DFT results

According to r2SCAN, ZrMnSb2 (P-3m1) has a Zr 4d contribution to N(EF) in states per eV per Zr atom of 0.74, a Mn 3d contribution to N(EF) in states per eV per Mn atom of 0.31, a Sb 5s contribution to N(EF) in states per eV per Sb atom of 0.012 and a Sb 5p contribution to N(EF) in states per eV per Sb atom of 0.22.

At the r2SCAN level, Ni5Pt6Ge (Immm) shows a Ni 3d orbital occupancy per atom of 8.7, a normalized first moment of the occupied Ni 3d projected density of states about EF of -1.99 eV, a Pt 5d orbital occupancy per atom of 9.0, a normalized first moment of the occupied Pt 5d projected density of states about EF of -3.80 eV, a Ge 4s orbital occupancy per atom of 1.5 and a normalized first moment of the occupied Ge 4s projected density of states about EF of -9.78 eV.

At the r2SCAN+rVV10 level, KBiGeTe3 (P3m1) shows an electric field gradient (EFG) Vzz at potassium nuclei of -1.14 ×10²¹ V/m², a K-site field-gradient asymmetry parameter of 0.00, a magnitude of the K quadrupole coupling constant of 1.66 MHz, a highest ν_NQR(K) of 0.828 MHz, an electric field gradient (EFG) Vzz at bismuth nuclei of 4.21 ×10²¹ V/m² and a Bi-site field-gradient asymmetry parameter of 0.00.

At the r2SCAN level, Ba2Cd(BO3)2 (C2/m) shows a single-crystal elastic constant C11 of 178 GPa, a single-crystal elastic constant C12 of 77.3 GPa, a single-crystal elastic constant C13 of 44.3 GPa, a single-crystal elastic constant C22 of 216 GPa, a single-crystal elastic constant C23 of 57.9 GPa and a single-crystal elastic constant C33 of 102 GPa.

According to r2SCAN, Na2NpTaN4 (P2/m) has a m*_DOS (electrons) of 1.8 m_0, a CB effective density of states at 300 K of 6e+19 cm^-3, a gap to the next-higher conduction band in the same spin channel of 0.24 eV, a mh of 3.1 m_0, a hole density-of-states effective mass of 6.9 m_0 and a valence band effective density of states Nv at 300 K of 4.6e+20 cm^-3.

According to r2SCAN, ZrTi3Nb (C2/m) has an average Bader charge of Zr of 0.19 e, an average Bader charge of Ti of 0.39 e and an average Bader charge of Nb of -1.35 e.

At the r2SCAN level, AuSi (C2/m) shows a resistivity–mean free path product along the worst axis of 49.7 ×10⁻¹⁶ Ω m².

At the r2SCAN+rVV10 level, C14H12BrNO (P-1) shows a mean C Bader volume of 10.1 Å³, a mean H Bader volume of 6.0 Å³, a mean O Bader volume of 17.6 Å³, a mean N Bader volume of 13.2 Å³ and a mean Br Bader volume of 35.0 Å³.

At the r2SCAN+rVV10 level, Sn4SF6 (Cmc2_1) shows a convex hull distance ΔE_hull of 70 meV per atom, a cohesive energy (E_coh) of 4.05 eV/atom, a ρ_calc of 4.60 g/cc and a formation energy with SOC of -2.016 eV/atom.

At the r2SCAN level, BaGa4O7 (Pmn2_1) shows a Ba 5p orbital occupancy per atom of 5.9, a centroid of the occupied Ba 5p PDOS (E_VBM = 0) of -10.40 eV, a Ga 4s orbital occupancy per atom of 0.5, a centroid of the occupied Ga 4s PDOS (E_VBM = 0) of -5.16 eV, a Ga 4p orbital occupancy per atom of 0.8 and a centroid of the occupied Ga 4p PDOS (E_VBM = 0) of -3.05 eV.

At the r2SCAN level, FrZnBP2O8 (P-1) shows a V/N of 15 Å³/atom.

At the HSE06 level, C12H8N2O6S (Pmn2_1) shows a calculated smallest direct gap of 3.94 eV and a calculated energy gap including spin-orbit interaction of 3.93 eV.